DFT results

trigonal Nb$_2$TiSiC$_4$ [P3m1] was studied in HSE06, where its formation energy from the elements equals -0.06 eV atom⁻¹.
Within M06-SX, Rb2HgSe [Fm-3m] is found to have a calculated direct band gap of 2.728 eV.
Hf3InB [Pm-3m] was studied in optB88-vdW, where its V/N equals 19.5 Å³/atom.
Within HSE06, Ru2WNbTa2 [Cmmm] (under uniaxial strain of +3% in the [001] direction, other dimensions fixed) is found to have a density of states within about 0.2 eV of the Fermi energy of 0.457 states/eV per atom, a total energy per atom referenced to zero strain of 19.62 meV per atom and a uniaxial tensile stress (negative in compression) of 12.26 GPa.